{"formula": "S/Mo(100) at a coverage of 2.5 atoms/nm²", "case": "recoil ejection of Mo from the surface, Mo kicked along the outward surface normal with 7.046 eV, bonded by 9 Mo-Mo and 1 Mo-S bonds, 0.98 Å beneath the topmost atom, 0.79 nm² supercell, T = 0 K, single trajectory", "xc": "r2SCAN molecular dynamics", "potential energy gained by the system at time 162.98 fs [eV]": 5.93, "potential energy gained by the system at time 209.69 fs [eV]": 6.20, "potential energy gained by the system at time 260.65 fs [eV]": 6.26}
{"formula": "amorphous SiO2 (1.4 free OH nm⁻²)", "case": "one impact of a neutral 35 eV Ar atom, incidence: normal, impact parameters: 0.34 Å (O, 0.6 Å deep) and 1.46 Å (Si, 1.2 Å deep), slab temperature: 0 K, depth origin: topmost host atom, positive downward", "xc": "r2SCAN molecular dynamics", "remark": "the total energy wasn't well conserved; one trajectory, not a mean; a learned potential made the glass", "potential energy gained by the system at time 1 fs [eV]": -0.02, "potential energy gained by the system at time 6 fs [eV]": 0.16, "potential energy gained by the system at time 11 fs [eV]": 2.01, "potential energy gained by the system at time 16.5 fs [eV]": 10.17, "potential energy gained by the system at time 17.8 fs [eV]": 11.61, "potential energy gained by the system at time 25.4 fs [eV]": 9.83}
{"formula": "clean Cu(111) dosed with 9.1 Cl atoms per nm²", "case": "one impact of a neutral 15 eV Ar atom, normally incident, aimed 0.84 Å from Cl at height 1.6 Å and 0.17 Å from Cu at depth 0.4 Å, substrate temperature 0 K, depths relative to the highest substrate atom, negative above it", "xc": "r2SCAN molecular dynamics", "remark": "the total energy wasn't well conserved; one trajectory, not a mean", "potential energy gained by the system at time 53.9 fs [eV]": 5.66, "potential energy gained by the system at time 70.5 fs [eV]": 5.06, "potential energy gained by the system at time 102.9 fs [eV]": 6.45, "potential energy gained by the system at time 145.6 fs [eV]": 8.75, "potential energy gained by the system at time 203.7 fs [eV]": 5.76, "potential energy gained by the system at time 257.3 fs [eV]": 5.60}
{"formula": "clean W(110)", "case": "one impact of a neutral 25 eV Xe atom, incidence along the surface normal, impact parameter 0.87 Å with respect to first-layer W and 0.84 Å with respect to W at 2.1 Å depth, surface temperature 0 K, depth counted downward from the top host atom", "xc": "r2SCAN molecular dynamics", "remark": "one trajectory, not a mean", "potential energy gained by the system at time 1.3 fs [eV]": -0.05, "potential energy gained by the system at time 11.6 fs [eV]": -0.07, "potential energy gained by the system at time 22.3 fs [eV]": 0.01, "potential energy gained by the system at time 33 fs [eV]": 0.55, "potential energy gained by the system at time 44.1 fs [eV]": 4.32, "potential energy gained by the system at time 54.8 fs [eV]": 13.38}